{"compound": "FeV₂S₄", "space_group": "#6", "method": "DFT (PBEsol)", "calculated band gap [eV]": 0.00}
{"compound": "NpO₂", "space_group": "#225", "system": "(311)-oriented surface, 8.0 Å thick", "method": "MACE-MPA-0 (machine-learned potential)", "surface energy [J/m2]": 1.60}
{"compound": "KCsTe₃", "space_group": "#36", "method": "MS2", "energy of formation [eV/atom]": -0.80}
{"compound": "Mo₃NbS₄Se₄", "space_group": "#187", "system": "arsenic incorporated on the selenium sublattice (next to 3 Nb), on 1 of 16 sublattice sites", "method": "BEEF-vdW", "density of states within about 0.4 eV of the Fermi level [states/eV per atom]": 0.260}
{"compound": "LaGe₂TaO₈", "space_group": "#82", "system": "indium incorporated on the germanium sublattice (site 1 of 2), on 1 of 4 sublattice sites", "method": "r2SCAN+rVV10", "substitution energy [eV]": 1.43}
{"compound": "RhMg₂", "space_group": "#189", "system": "silver incorporated on the magnesium sublattice (12-fold site), on 1 of 18 sublattice sites", "method": "r2SCAN meta-GGA", "substitution energy [eV]": 0.70}
{"compound": "MoNb₃", "space_group": "#123", "system": "neutral niobium vacancy (next to 8 Nb), 32-atom simulation cell", "method": "r2SCAN meta-GGA", "mean outward shift of the defect site's first shell of neighbours [Å]": -0.089, "largest shift of a host atom [Å]": 0.089}
{"compound": "Ga₂Cu₃Y", "space_group": "#65", "system": "neutral gallium vacancy, 36-atom supercell, elemental reference states", "method": "r2SCAN meta-GGA", "defect formation energy [eV]": 1.85}